Calculations on PbSr$_2$S$_3$ [P$\bar{3}$m1] with an optimally tuned hybrid with spin-orbit coupling yield a computed band gap of 2.97 eV.
With hybrid DFT (HSE06), we obtain for MnRb$_2$S$_2$ [Ibam] a computed least direct gap of 3.61 eV.
Calculations on HfSe$_2$S$_3$ [Cmcm] with r²SCAN+rVV10 yield a volume of 24.1 Å³/atom.
Calculations on CuBO$_3$ [R$\bar{3}$c] with DFT (r2SCAN) yield a volume of 8.5 Å³/atom.
Calculations on Li4BeN2 [Immm] with hybrid DFT (HSE06) yield a computed band gap of 1.76 eV.
With DFT (r2SCAN), we obtain for Be$_2$Au$_2$CuIr [P4/mmm] a computed band gap of 0.00 eV.
Calculations on Rh$_4$LiAs$_2$ [R$\bar{3}$m] with r²SCAN+rVV10 yield a density of 9.86 g/cm³, an energy above competing phases of -13 meV/atom, a cohesive energy of 4.99 eV/atom and a states at Fermi level of 0.21 per eV per atom.
With r²SCAN+rVV10, we obtain for Ta$_2$NaO$_4$Cl$_3$ [I4/mmm] a bulk modulus of 53 GPa.